Relaxed structures from a DFT study of As on P's site in Ga3AlP4 (P-43m)

They can include metastable forms and reference structures, such as a clean host or a free molecule. Learned potentials proposed many of the starting structures, and made any amorphous part.

A periodic cell (Al6AsGa18P23), relaxed in r2SCAN:
48
Lattice="-5.4595 -5.4595 5.4595 -5.4595 5.4595 5.4595 -5.4595 0 -10.9189" pbc="T T T"
P -6.833 1.365 -6.822
Ga -8.153 -2.691 -5.497
Al -5.452 0.007 -5.466
Ga -8.191 2.728 -5.456
As -9.552 -4.093 -4.099
P -6.81 -1.35 -4.096
P -9.553 1.363 -4.098
Ga -10.95 -2.692 -2.699
Ga -5.457 -2.728 -2.732
Ga -8.187 0.003 -2.733
Ga -2.732 -0.002 -2.742
Ga -10.912 2.728 -2.738
Ga -5.451 2.723 -2.733
P -9.55 -1.35 -1.355
P -4.091 -1.365 -1.37
P -12.272 1.364 -1.375
P -6.821 1.364 -1.368
P -9.553 4.081 -1.356
Ga -8.186 -2.726 -0.002
Al -10.916 0.008 0.008
Al -5.457 -0.003 -0.008
Ga -8.188 2.719 0.004
P -4.093 1.365 1.35
P -9.549 -4.094 1.356
P -12.272 -1.374 1.364
P -6.821 -1.361 1.361
P -9.552 1.364 1.374
P -6.823 4.088 1.362
Ga -5.458 -2.725 2.725
Ga -8.187 -0.004 2.731
Ga -2.729 0.009 2.713
Ga -5.456 2.72 2.719
Ga -13.614 -0.032 2.764
P -6.833 -4.092 4.077
P -9.554 -1.365 4.093
P -4.093 -1.349 4.078
P -12.27 1.368 4.105
P -6.823 1.364 4.09
P -4.091 4.081 4.081
Al -5.496 5.422 5.418
Ga -8.188 -2.728 5.454
Al -10.915 -0.004 5.464
Al -5.459 0.002 5.456
Ga -8.195 2.721 5.455
P -6.834 -1.352 6.82
P -9.559 1.365 6.824
P -6.833 4.081 6.82
Ga -8.195 0.009 8.188

A periodic cell (Al6AsGa18P23, charge +2), relaxed in r2SCAN with forces of up to 0.14 eV/Å left:
48
Lattice="-5.4595 -5.4595 5.4595 -5.4595 5.4595 5.4595 -5.4595 0 -10.9189" pbc="T T T"
P -6.97 1.412 -6.764
Ga -8.014 -2.598 -5.603
Al -5.495 0.123 -5.504
Al -10.953 -0.003 -5.421
Ga -8.287 2.764 -5.417
P -12.297 -1.387 -4.066
P -6.779 -1.342 -4.108
P -9.592 1.372 -4.072
As -9.75 -4.495 -3.679
Ga -8.206 0.001 -2.761
Ga -10.987 2.776 -2.834
Ga -5.397 -2.679 -2.748
Ga -13.653 -0.009 -2.716
Ga -2.71 0 -2.713
Ga -11.028 -2.702 -2.591
P -9.75 4.574 -1.851
P -9.512 -1.375 -1.377
P -4.077 -1.348 -1.377
P -6.787 1.349 -1.432
P -12.239 1.356 -1.373
Ga -8.171 -2.73 0.002
Al -10.845 0.002 -0.036
Al -5.449 -0.015 0.001
Ga -7.938 2.553 0.165
P -9.505 -4.118 1.345
P -12.165 -1.429 1.29
P -1.519 -1.411 1.332
P -6.81 -1.374 1.36
P -9.543 1.375 1.357
P -4.118 1.366 1.367
P -6.783 4.128 1.379
Ga -10.831 -2.753 2.706
Ga -5.468 -2.754 2.729
Ga -8.147 -0.015 2.737
Ga -2.777 0.001 2.74
Ga -13.174 -0.042 2.779
Ga -5.449 2.707 2.756
P -6.824 -4.089 4.108
P -9.53 -1.374 4.091
P -4.147 -1.388 4.133
P -6.832 1.361 4.109
P -4.123 4.113 4.105
P -12.139 1.441 4.151
Ga -8.262 2.68 5.434
Al -5.585 5.348 5.445
Ga -8.19 -2.744 5.474
Al -10.847 -0.009 5.476
P -9.548 1.347 6.857

A periodic cell (Al12AsGa36P47), relaxed in r2SCAN:
96
Lattice="5.4595 10.9189 5.4595 5.4595 5.4595 -10.9189 -5.4595 10.9189 -5.4595" pbc="T T T"
Ga 0.005 13.649 -13.649
P 1.367 15.011 -12.275
Ga 2.728 8.188 -10.914
Al 0.003 10.918 -10.919
Ga 2.731 13.644 -10.916
Ga -2.726 13.651 -10.922
Al 0.003 16.377 -10.913
Ga 2.728 19.106 -10.918
P 4.084 9.567 -9.553
P 1.365 12.285 -9.561
P -1.367 15.018 -9.552
P 4.093 15.015 -9.556
P 1.362 17.746 -9.551
P 4.092 20.474 -9.555
Ga 2.729 5.469 -8.187
Ga -0.003 8.192 -8.185
Ga 5.423 8.222 -8.153
Ga -2.729 10.927 -8.191
Ga 2.723 10.927 -8.189
Ga 0.007 13.649 -8.2
Ga 5.458 13.65 -8.188
Ga 2.731 16.379 -8.188
Ga 5.459 19.109 -8.188
Ga 2.731 21.842 -8.188
P 4.088 6.826 -6.805
P 1.365 9.559 -6.824
P 6.822 9.567 -6.813
P -1.348 12.286 -6.834
P 4.098 12.281 -6.823
P 1.364 15.014 -6.828
P 6.828 15.014 -6.826
P 4.098 17.743 -6.822
P 9.549 17.745 -6.828
P 1.365 20.475 -6.827
P 6.826 20.473 -6.825
P 4.101 23.204 -6.824
Al 0 5.458 -5.457
Ga -2.731 8.189 -5.456
Ga 2.719 8.189 -5.453
Al 0.002 10.92 -5.457
Ga 2.732 13.649 -5.463
Ga 8.183 13.642 -5.455
Ga -2.693 13.681 -5.493
Al 0.011 16.382 -5.46
Al 5.46 16.374 -5.46
Ga 2.734 19.112 -5.46
Al 5.458 10.922 -5.449
P 1.36 6.824 -4.095
P -1.354 9.547 -4.094
P 4.09 9.554 -4.096
As -4.101 12.284 -4.1
P 1.368 12.286 -4.098
P 6.817 12.286 -4.089
P -1.353 15.027 -4.095
P 4.092 15.015 -4.094
P 9.54 15.007 -4.089
P 1.371 17.746 -4.102
P 6.816 17.745 -4.095
P 4.095 20.479 -4.094
Ga 0.002 2.727 -2.73
Ga -2.727 5.461 -2.726
Ga 2.728 5.466 -2.734
Ga 0.004 8.183 -2.728
Ga 5.456 8.19 -2.727
Ga -2.693 10.891 -2.696
Ga 2.731 10.92 -2.728
Ga 0.002 13.646 -2.732
Ga 5.459 13.653 -2.725
Ga 2.73 16.382 -2.728
Ga 0.003 19.1 -2.735
P 1.365 4.105 -1.374
P -1.36 6.824 -1.359
P 4.096 6.822 -1.361
P 1.363 9.556 -1.365
P -1.35 12.285 -1.35
P 4.097 12.284 -1.362
P 1.364 15.015 -1.367
P 6.826 15.02 -1.365
P -1.366 17.744 -1.365
P 4.096 17.744 -1.359
P 1.368 20.466 -1.379
Al 0.003 5.458 0.003
Ga 2.732 8.191 -0.001
Al 0.007 10.917 0.008
Al 5.459 10.915 0.001
Ga 2.73 13.649 0
Al -0.001 16.376 -0.001
P 1.363 6.829 1.363
P 4.093 9.555 1.369
P 1.363 12.288 1.363
P 6.823 12.287 1.357
P 4.094 15.014 1.366
P 1.363 17.74 1.363
Ga 2.728 5.461 2.728
Ga 2.727 10.925 2.727
Al 5.424 10.878 5.426

A periodic cell (Al6AsGa18P23), relaxed in HSE06:
48
Lattice="-5.4595 -5.4595 5.4595 -5.4595 5.4595 5.4595 -5.4595 0 -10.9189" pbc="T T T"
P -6.833 1.365 -6.822
Ga -8.153 -2.691 -5.497
Al -5.452 0.007 -5.466
Ga -8.191 2.728 -5.456
As -9.552 -4.093 -4.099
P -6.81 -1.35 -4.096
P -9.553 1.363 -4.098
Ga -10.95 -2.692 -2.699
Ga -5.457 -2.728 -2.732
Ga -8.187 0.003 -2.733
Ga -2.732 -0.002 -2.742
Ga -10.912 2.728 -2.738
Ga -5.451 2.723 -2.733
P -9.55 -1.35 -1.355
P -4.091 -1.365 -1.37
P -12.272 1.364 -1.375
P -6.821 1.364 -1.368
P -9.553 4.081 -1.356
Ga -8.186 -2.726 -0.002
Al -10.916 0.008 0.008
Al -5.457 -0.003 -0.008
Ga -8.188 2.719 0.004
P -4.093 1.365 1.35
P -9.549 -4.094 1.356
P -12.272 -1.374 1.364
P -6.821 -1.361 1.361
P -9.552 1.364 1.374
P -6.823 4.088 1.362
Ga -5.458 -2.725 2.725
Ga -8.187 -0.004 2.731
Ga -2.729 0.009 2.713
Ga -5.456 2.72 2.719
Ga -13.614 -0.032 2.764
P -6.833 -4.092 4.077
P -9.554 -1.365 4.093
P -4.093 -1.349 4.078
P -12.27 1.368 4.105
P -6.823 1.364 4.09
P -4.091 4.081 4.081
Al -5.496 5.422 5.418
Ga -8.188 -2.728 5.454
Al -10.915 -0.004 5.464
Al -5.459 0.002 5.456
Ga -8.195 2.721 5.455
P -6.834 -1.352 6.82
P -9.559 1.365 6.824
P -6.833 4.081 6.82
Ga -8.195 0.009 8.188

A periodic cell (Al6AsGa18P23, charge +2), relaxed in HSE06:
48
Lattice="-5.4595 -5.4595 5.4595 -5.4595 5.4595 5.4595 -5.4595 0 -10.9189" pbc="T T T"
P -6.984 1.412 -6.758
Ga -7.979 -2.565 -5.629
Al -5.494 0.137 -5.514
Al -10.945 0 -5.421
Ga -8.292 2.777 -5.416
P -12.284 -1.382 -4.067
P -6.77 -1.324 -4.11
P -9.592 1.377 -4.076
As -9.785 -4.524 -3.645
Ga -8.212 0.009 -2.76
Ga -10.989 2.78 -2.843
Ga -5.401 -2.679 -2.745
Ga -13.65 -0.003 -2.723
Ga -2.718 0.003 -2.711
Ga -11.037 -2.7 -2.581
P -9.791 4.627 -1.902
P -9.511 -1.374 -1.381
P -4.079 -1.351 -1.372
P -6.777 1.339 -1.431
P -12.23 1.354 -1.372
P -6.682 -4.016 -1.297
Ga -8.17 -2.719 0.008
Al -10.836 -0.001 -0.037
Al -5.442 -0.021 0.001
Ga -7.903 2.502 0.208
P -9.506 -4.12 1.339
P -12.159 -1.43 1.282
P -1.532 -1.42 1.321
P -6.802 -1.372 1.364
P -9.546 1.367 1.365
P -4.117 1.358 1.368
P -6.786 4.129 1.382
Ga -5.471 -2.765 2.729
Ga -10.826 -2.749 2.705
Ga -8.15 -0.025 2.742
Ga -2.783 -0.006 2.739
Ga -13.181 -0.043 2.78
Ga -5.435 2.717 2.76
P -6.829 -4.089 4.116
P -9.522 -1.379 4.095
P -4.15 -1.395 4.135
P -6.816 1.352 4.099
Ga -8.262 2.661 5.418
Al -5.596 5.345 5.449
Ga -8.19 -2.742 5.487
Al -10.848 -0.02 5.469
P -9.557 1.339 6.849
P -9.583 -1.328 9.565

A periodic cell (Al6AsGa18P23), relaxed in DD-RSH-CAM:
48
Lattice="-5.4595 -5.4595 5.4595 -5.4595 5.4595 5.4595 -5.4595 0 -10.9189" pbc="T T T"
P -6.828 1.359 -6.817
Ga -8.153 -2.692 -5.498
Al -5.453 0.008 -5.466
Ga -8.191 2.727 -5.456
As -9.558 -4.099 -4.104
P -6.805 -1.345 -4.102
P -9.558 1.358 -4.103
P -4.095 1.36 -4.108
Ga -10.95 -2.691 -2.699
Ga -5.457 -2.727 -2.732
Ga -8.187 0.002 -2.733
Ga -2.732 -0.003 -2.742
Ga -10.912 2.728 -2.738
Ga -5.45 2.723 -2.733
P -4.098 -1.36 -1.363
P -12.266 1.358 -1.37
P -6.815 1.359 -1.363
P -9.556 -1.344 -1.349
P -9.559 4.087 -1.349
Ga -8.186 -2.727 -0.002
Al -10.916 0.009 0.009
Al -5.457 -0.002 -0.007
Ga -8.188 2.718 0.003
P -4.098 1.359 1.345
P -12.266 -1.369 1.358
P -6.816 -1.356 1.355
P -9.557 1.359 1.369
P -6.818 4.093 1.356
Ga -5.458 -2.725 2.725
Ga -8.187 -0.004 2.73
Ga -2.729 0.008 2.713
Ga -5.456 2.721 2.719
Ga -13.614 -0.033 2.763
P -6.828 -4.097 4.082
P -9.56 -1.359 4.099
P -4.099 -1.343 4.085
P -12.264 1.363 4.11
P -6.817 1.359 4.095
P -4.097 4.087 4.087
Al -5.496 5.423 5.418
Ga -8.188 -2.729 5.453
Al -10.916 -0.003 5.465
Al -5.459 0.003 5.456
Ga -8.195 2.721 5.454
P -6.829 -1.347 6.814
P -9.564 1.36 6.819
P -6.827 4.086 6.814
Ga -8.195 0.008 8.188

A periodic cell (Al6AsGa18P23, charge +2), relaxed in DD-RSH-CAM with forces of up to 0.14 eV/Å left:
48
Lattice="-5.4595 -5.4595 5.4595 -5.4595 5.4595 5.4595 -5.4595 0 -10.9189" pbc="T T T"
P -6.979 1.408 -6.754
Ga -8.008 -2.602 -5.592
Al -5.495 0.123 -5.513
Al -10.949 0.004 -5.424
Ga -8.299 2.773 -5.418
P -12.278 -1.382 -4.073
P -6.772 -1.329 -4.11
P -9.599 1.372 -4.073
As -9.752 -4.504 -3.667
Ga -8.21 0.005 -2.761
Ga -10.99 2.777 -2.829
Ga -5.4 -2.678 -2.743
Ga -13.65 -0.009 -2.726
Ga -2.713 0.006 -2.706
Ga -11.031 -2.704 -2.585
P -9.757 4.595 -1.869
P -9.515 -1.374 -1.379
P -4.081 -1.345 -1.367
P -12.237 1.346 -1.365
P -6.777 1.345 -1.441
P -6.677 -4.014 -1.285
Ga -8.174 -2.719 0.012
Al -10.836 0.001 -0.037
Al -5.451 -0.013 -0.003
Ga -7.935 2.548 0.157
P -9.51 -4.131 1.335
P -12.156 -1.433 1.273
P -1.527 -1.417 1.325
P -9.549 1.384 1.347
P -6.8 -1.366 1.363
P -4.119 1.347 1.368
P -6.793 4.136 1.371
Ga -5.473 -2.76 2.734
Ga -10.821 -2.749 2.701
Ga -8.156 -0.014 2.73
Ga -2.782 -0.011 2.75
Ga -5.441 2.718 2.745
Ga -13.16 -0.042 2.78
P -6.825 -4.089 4.128
P -9.524 -1.373 4.094
P -4.153 -1.4 4.15
P -6.816 1.354 4.092
Ga -8.26 2.663 5.42
Ga -8.195 -2.741 5.489
Al -10.843 -0.017 5.474
Al -5.589 5.346 5.454
P -9.557 1.343 6.852
P -9.59 -1.328 9.562
